DFT results

Task: estimate the DFT (r2SCAN) result for BaCd₂PtSi [I4mm].
Answer: ρ(300 K) 21.6 μΩ·cm

Task: estimate the DFT (r2SCAN) result for Pd₅In₂Cu [I4/mmm].
Answer: ρ(300 K) 9.2 μΩ·cm

Q: What does DFT-PBEsol give for Y₂PtCuAl₄ [Amm2] (same cell size and shape as Sc₂PtCuAl₄)?
A: The ρ(300 K) is 22.7 μΩ·cm.

Task: estimate the DFT (r2SCAN) result for Ta₂V₄C₃N₃ [P3m1].
Answer: ρ(300 K) 66.9 μΩ·cm

Task: estimate the DFT-PBEsol result for TiRh [Cmmm].
Answer: ρ(300 K) 32.3 μΩ·cm

Task: estimate the DFT-PBEsol result for WTi [Fd-3m].
Answer: ρ(300 K) 19.9 μΩ·cm

Task: estimate the DFT (r2SCAN) result for WMoRh₂ [P4/mmm].
Answer: ρ(300 K) 7.5 μΩ·cm

Q: What does DFT-PBEsol give for W₄Mo₂C₃Si₃ [P3m1]?
A: The ρ(300 K) is 61.3 μΩ·cm.